According to HSE, Co5Ga4Al in P4/mmm (+1.5% uniaxial strain along [110], other dimensions held) has a computed band gap of 0.0 eV. At the HSE level, ordered BeCd$_{0.5}$Zn$_{0.5}$Se$_{2}$ in I$\bar{4}$2m shows a computed band gap of 3.0 eV. According to GW (G₀W₀@r2SCAN), ordered Ba$_{0.25}$Sr$_{0.75}$O$_{2}$ in Fmmm (uniaxial [001] strain of -1%) has a computed band gap of 5.0 eV. When unstrained HgSe (F-43m) is measured, the band gap is 0.0 eV (zero-gap material). At the evGW@r2SCAN level, cinnabar-type HgSe in P3221 (+1.2% shear strain between [11-20] and [1-100]) shows a computed band gap of 1.7 eV. According to DD-PBE0, C$_{14}$H$_{12}$Cl$_{6}$Si$_{2}$ in P$\bar{1}$ (pressure: 1.5 GPa) has a computed band gap of 6.5 eV. Experiment gives TiSi2 (Fddd) a band gap of 0 eV (face-centred orthorhombic, a metal, no gap). At the HSE12s level, C54 titanium disilicide shows a computed band gap of 0.0 eV. At the HSE level, RbBiSTe in R3m shows a computed band gap of 2.0 eV. At the HSE level, Hg$_{4}$BeS$_{5}$ in P3m1 shows a computed band gap of 0.7 eV. According to HSE, AgBa$_{2}$SbO$_{6}$ in I4/m (uniaxial [001] strain of +1.2%) has a computed band gap of 2.1 eV. At the HSE12s level, Ru$_{2}$Ni$_{3}$Co$_{3}$ in Pmmm shows a computed band gap of 0.0 eV. According to SCAN, Zr$_{3}$SSe$_{2}$Te$_{3}$ in P3m1 has a computed band gap of 0.0 eV. At the GGA-PBEsol level, YHf2NbO8 in I-4m2 shows a computed band gap of 2.7 eV. According to PBEsol+D3(BJ), BiHgSrNa in F$\bar{4}$3m has a computed band gap of 0.3 eV. According to r2SCAN0, ordered In$_{0.75}$Ga$_{0.25}$Se$_{0.75}$S$_{0.25}$ in Cm ((100) in-plane biaxial strain of -1%) has a computed band gap of 2.4 eV. At the BEEF-vdW level, CaLuCuS3 in Cmcm shows a computed band gap of 1.5 eV. When unstrained Se0.5Te0.5 (alloy, P3121) is measured, the optical gap is 0.75 eV (approximate, nominal composition, optical absorption). According to revPBE0, TeSe in P1 (uniaxial [100] strain of +1%) (remark: doubtful: the step to a band edge, which was taken from another method's bands, may not hold here) has a computed band gap of 1.8 eV. At the M05-2X level, NbCu$_{3}$Te$_{4}$ in I$\bar{4}$2m (remark: doubtful) shows a computed band gap of 2.9 eV. In experiments on unstrained NbN (δ, cubic, Fm-3m), the band gap is 0 eV (a metal, no gap). At the PBEsol+DMFT level, NbN in Cmcm (on the lattice of MoN) shows a computed band gap of 0.0 eV. According to HSE06+D3, C$_{18}$H$_{10}$Cl$_{2}$P$_{2}$ in P2$_{1}$/c has a computed band gap of 3.5 eV. At the HSEsol level, CoRuMoSi$_{3}$ in Pmm2 shows a computed band gap of 0.0 eV. At the GW (G₀W₀@PBE) level, Sc$_{4}$N$_{2}$Te$_{3}$ in Pnma shows a computed band gap of 2.0 eV. At the HSE level, BeMnSe$_{2}$ in I$\bar{4}$2d (remark: not the ground state) shows a computed band gap of 2.2 eV. According to HSE12s, Ta$_{2}$Ca$_{3}$O$_{3}$Te$_{4}$ in P6$_{3}$ has a computed band gap of 0.0 eV. According to HSE, K2AgAuS2 in Ama2 has a computed band gap of 0.7 eV.